4H-carborundum in P63mc, defect pair of N incorporated on the C sublattice and a Si vacancy defect, 4H polytype, charge -1, Cs symmetry, atom: the defect's N, with 3 Si as neighbours
functional: r2SCAN meta-GGA
largest principal self-force constant with all other atoms frozen: 30.2 eV/Å²
on-site force constant along the intermediate principal axis (all other atoms fixed): 30.0 eV/Å²
self-force constant along the softest principal axis with the rest of the lattice frozen: 10.5 eV/Å²

diamond cubic elemental silicon in Fd-3m, defect pair of substitutional S and F in an interstitial position, charge +1, C1 symmetry, atom: the defect's S, with 3 Si and 1 F as neighbours
functional: r2SCAN meta-GGA
largest principal self-force constant with all other atoms frozen: 10.5 eV/Å²
on-site force constant along the intermediate principal axis (all other atoms fixed): 10.0 eV/Å²
self-force constant along the softest principal axis with the rest of the lattice frozen: 7.92 eV/Å²